DFT results

lanthanum stannate in Fd-3m, No. 227, point defect Lu_La, sublattice concentration 1/8
functional: DFT-HSE06
calculated maximum bandgap in the neighbourhood of the Fermi energy: 4.469 eV
calculated energy gap between occupied and unoccupied states: 4.469 eV
measured: undoped La2Sn2O7 (pyrochlore, Fd-3m): band gap 4.5 eV

BeZnS2 in I-42d, No. 122, point defect Cu_Zn, sublattice concentration 1/8
functional: MACE-MPA-0 (machine-learned potential)
ΔE_sub: 1.23 eV

TlCdBr3(001) surface in Pnma, No. 62, 22.8 Å slab
functional: DFT-PBEsol
ionization potential (IP): 6.06 eV

BaMnP2Se8 in P-3, (10-10) surface, 5.3 Å film
functional: DFT-PBEsol
surface formation energy: 0.34 J/m^2

W3Mo2S7Se3 in Cm, No. 8, two-dimensional crystal, 2 ML
functional: HISS+SOC
remark: doubtful
electron affinity (EA): 3.78 eV

Cs2Se2O5 in P1, No. 1, neutral point defect V_Cs (7-fold site), 27-atom supercell
functional: HSEsol
calculated maximum bandgap in the neighbourhood of the Fermi energy: 4.268 eV
calculated energy gap between occupied and unoccupied states: 0.155 eV
net μ_spin per cell: 1 μB
highest spin magnetic moment among all atomic sites: 0.200 μB

indium nitride in F-43m, No. 216
functional: PBE0
calculated maximum bandgap in the neighbourhood of the Fermi energy: 1.119 eV
calculated energy gap between occupied and unoccupied states: 1.119 eV
measured: band gap 0.61 eV (zincblende, direct)

Mg2Pb3S3Se2(11-20) surface in R-3m, No. 166, 4.0 Å slab
functional: DFT-HSE06
ionization potential (IP): 5.78 eV

In2TiF6 in C2/m, Cl substituting for F (site 1 of 2), 1 in 18
functional: DFT-r2SCAN
remark: doubtful: it includes the strain energy of another functional's geometry
ΔE_sub: 2.44 eV

bismuth selenochloride in Pnma, No. 62
functional: DFT-r2SCAN
ρ_calc: 6.093 g cm⁻³
mean NN distance: 2.810 Å
cell parameter a: 7.388 Å
b-axis length: 4.042 Å
lattice constant c: 11.81 Å
mean interatomic distance between chlorine and its 2 nearest neighbouring atoms: 2.930 Å

Pd2NiAu3Sn6(110) surface in C2/m, No. 12, 8.1 Å slab
functional: WC
WF: 4.33 eV

Sc6SiS5(010) surface in C2/m, No. 12, 11.0 Å slab
functional: DFT-HSE06
calculated band gap: 0.00 eV

Ba3Zn3Ga in P-1, K substituting for Ba (7-fold site), 1 in 12
functional: DFT-r2SCAN
ΔE_sub: 0.60 eV

Mn2Fe3Ni5 in P2/m, No. 10
functional: DFT-PBEsol
remark: doubtful: the cells may be in different spin or electronic states, so their differences needn't come from the stated change
density of electronic states g(E) within roughly 0.4 eV on either side of the Fermi level: 1.112 states/eV per atom

MoMnFeGa in F-43m, No. 216, point defect Ge_Ga, sublattice concentration 1/8
functional: DFT-r2SCAN
density of electronic states g(E) within roughly 0.4 eV on either side of the Fermi level: 0.336 states/eV per atom

cubic calcium metasilicate perovskite, point defect Pb_Ca, dopant: Pb, 25%
functional: DFT-HSE06
cell parameter a: 3.603 Å
mean dopant-site bond length (CN = 12): 2.583 Å
per-atom volume change ΔV/V_0: 3.012 %